Computed values

AlB3N3As in Pm, neutral N vacancy (site 2 of 3), 32-atom cell / AM05 / density of states within about 0.4 eV of the Fermi energy: 0.093 states/eV per atom
CaMg5La2 in C2/m, neutral La-on-Ca antisite, 32-atom cell / r2SCAN / density of states within about 0.4 eV of the Fermi energy: 0.787 states/eV per atom
BiCu, Ge_Bi (11-fold site) in a sheet, 1 in 16 / r2SCAN+SOC / density of states within about 0.4 eV of the Fermi energy: 0.293 states/eV per atom
PdIr2Si2 in P4/mbm, #127 / HSE06 / density of states within about 0.4 eV of the Fermi energy: 0.258 states/eV per atom
Al7Ag5Y in C2, #5, neutral Al_Ag (next to 4 Ag and 6 Al), 26-atom cell / r2SCAN+rVV10+SOC / density of states within about 0.4 eV of the Fermi energy: 0.254 states/eV per atom
Ga2YSb in P4/mmm, #123 / PBEsol / density of states within about 0.4 eV of the Fermi energy: 0.366 states/eV per atom
Ba2MgSbO6 in Fm-3m / HSE06 / density of states within about 0.4 eV of the Fermi energy: 0.569 states/eV per atom
CuPt3Y2 in P6_3/mmc, #194 / r2SCAN / density of states within about 0.4 eV of the Fermi energy: 0.398 states/eV per atom